compound; space group; case; functional; remark; result
rhombohedral CoNi2RuSi8; R-3m; +3.6% equibiaxial strain in (11-20), other strain components zero; MACE-MPA-0 (machine-learned potential); -; "strain energy 36.76 meV atom⁻¹; average in-plane stress (σ_xx + σ_yy)/2 (tensile > 0) 10.87 GPa"
ordered In0.5Ga0.5Se; -; ultrathin sheet; LDA; -; computed E_gap 1.26 eV
In3Al3As2Sb4; Cm; -; optB88-vdW; doubtful: it includes the strain energy of another functional's geometry; enthalpy of formation -0.21 eV atom⁻¹
tetragonal scandium niobate; P-4m2; -; r²SCAN; -; "a 3.492 Å; c 5.197 Å; mass per unit volume 5.290 g/cc; average distance from each atom to its closest neighbor 2.006 Å"